First-principles data

Task: estimate the r²SCAN result for orthorhombic Y₃In₅ intermetallic (Cmcm, orthorhombic) (geometry optimized at the r²SCAN level, axis convention b < a < c).
Answer: ballistic conductance per unit area across the (111) plane 0.311 ×10¹⁵ S/m²

Task: estimate the r²SCAN result for YAlSi (Cmcm) (r2SCAN structure, axes a < c < b).
Answer: ballistic conductance per unit area across the (001) plane 0.370 ×10¹⁵ S/m², ballistic conductance per unit area across the (100) plane 0.501 ×10¹⁵ S/m², ballistic conductance per unit area across the (010) plane 0.262 ×10¹⁵ S/m², ballistic conductance per unit area across the (110) plane 0.476 ×10¹⁵ S/m², ballistic conductance per unit area across the (101) plane 0.451 ×10¹⁵ S/m² and ballistic conductance per unit area across the (011) plane 0.357 ×10¹⁵ S/m²

Task: estimate the LAK result for C11b Zr₂Pd (r2SCAN-relaxed structure).
Answer: ballistic conductance per unit area across the (001) plane 0.521 ×10¹⁵ S/m², ballistic conductance per unit area across the (100) plane 0.605 ×10¹⁵ S/m², ballistic conductance per unit area across the (110) plane 0.595 ×10¹⁵ S/m², ballistic conductance per unit area across the (101) plane 0.599 ×10¹⁵ S/m² and ballistic conductance per unit area across the (111) plane 0.592 ×10¹⁵ S/m²

Task: estimate the r²SCAN result for orthorhombic RhAs (rhodium arsenide) (Pnma, orthorhombic) (geometry optimized at the r²SCAN level, axis convention b < a < c).
Answer: ballistic conductance per unit area across the (001) plane 0.433 ×10¹⁵ S/m², ballistic conductance per unit area across the (100) plane 0.280 ×10¹⁵ S/m², ballistic conductance per unit area across the (010) plane 0.362 ×10¹⁵ S/m², ballistic conductance per unit area across the (110) plane 0.350 ×10¹⁵ S/m², ballistic conductance per unit area across the (101) plane 0.362 ×10¹⁵ S/m² and ballistic conductance per unit area across the (011) plane 0.392 ×10¹⁵ S/m²